{"compound": "Bi3 La3 Se2 Te1 Y3", "space_group": "Cm, #8", "method": "GGA-PBEsol", "volume per atom [Å3/atom]": 29.7}
{"compound": "MnSi2", "space_group": "P4/mmm", "method": "HSE", "remark": "doubtful: differences from other cells or methods may come from unequal k-meshes, smearings or other settings; without LO-TO splitting", "ω_max(Γ) [1/cm]": 539}
{"compound": "ordered Na₂Se₀.₇₅S₀.₂₅", "space_group": "Pm-3m, #221", "method": "GGA-PBEsol", "calculated bandgap [eV]": 2.08}
{"compound": "BaPdO3", "space_group": "P63mc", "system": "+2.4% uniaxial strain along [11-20]", "method": "PBEsol+DMFT", "max. long-lived d moment (PM state) [Bohr magnetons]": 0.027, "maximum instantaneous local moment of a d shell [Bohr magnetons]": 1.109}